HSE06 predicts that the (11-20) surface plane of trigonal copper indium telluride (P3m1, No. 156) (8.8 Å film) has a CBM depth below vacuum of 4.15 eV.

PBEsol predicts that the (100) surface plane of tetragonal Ga2AlPAs2 (I-4m2, No. 119) (7.9 Å film) has a CBM depth below vacuum of 4.21 eV.

PBE gives the (001) surface plane of cotunnite-type barium hydride (11.6 Å film) a CBM depth below vacuum of 1.09 eV.

PBEsol gives the (11-20) surface of InGaNSb (R3m) (3.9 Å film) a CBM depth below vacuum of 3.66 eV.

SCAN predicts that the (11-20) surface plane of rhombohedral Mg2AsCl (R3m, No. 160) (4.4 Å film) has a CBM depth below vacuum of 3.54 eV.

HSE06@PBE gives the (10-10) surface plane of cinnabar-type mercury telluride (6.5 Å film) a CBM depth below vacuum of 4.07 eV. Experiment gives HgTe (F-43m) an electron affinity of 5.5 eV.

PBE predicts that the (10-10) surface of wurtzite CdTe (P63mc) (4.0 Å film) has a CBM depth below vacuum of 3.68 eV. In experiments on CdTe (cubic, F-43m), the electron affinity is 4.28 eV.

rVV10 gives a two-dimensional structure of monoclinic Bi3SbTe6 (Cm, No. 8) (1 layer) a CBM depth below vacuum of 4.43 eV.